Q: What does r²SCAN give for vacant O site in amorphous In–Ga oxide (In:Ga = 1:1) (mean over O[3In+1Ga] environments) (remark: a learned potential made the glass; not checked against measurements)?
A: The energy relative to the average O site (charge +2) is -0.02 eV.

Q: What does r2SCAN+rVV10 + harmonic transition-state theory on rescaled rev-vdW-DF2 geometries and vibrations give for F outdiffusion at Mo(321) (stepped surface) (1.8 F atoms/nm², from the most stable subsurface site within 2.15 Å of the surface to the most stable surface site) (remark: not checked against measurements; a host atom moved far off its site)?
A: The log10 of the rate constant in s⁻¹ (200 °C) is 9.1, the log10 of the rate constant in s⁻¹ (300 °C) is 9.7 and the log10 of the rate constant in s⁻¹ (400 °C) is 10.1.

Task: estimate the r2SCAN+rVV10 result for an N atom (in N2, which has no bond to the surface; bonded to N; one of 2 alike) of reacted N2O (split into N2 (with no bond to the surface) and O (on Si)) on (2×1)-reconstructed Si(100) surface with each dimer atom capped by one F (at a coverage of 0.85/nm²) (remark: other products may be lower).
Answer: bond length N-N 1.09 Å and height above the adsorbate-free surface's top heavy atom 2.3 Å

Q: What does r2SCAN+rVV10 give for one He atom in amorphous-phase ZrO2 (passing through a ring of 4 Zr and 4 O at one periodic cell's bottleneck, centred 1.62 Å from the nearest atom of the undisturbed structure, closest contact 1.90 Å between He of the gas and O of the glass) (remark: a learned potential made the glass)?
A: The length of the hop over the barrier is 5.0 Å, the largest net move of an atom of the glass in the hop over the barrier is 0.2 Å, the barrier of that single hop from its shallower side (at coarser settings) is 0.91 eV and the barrier of that single hop from its deeper side (at coarser settings) is 1.39 eV.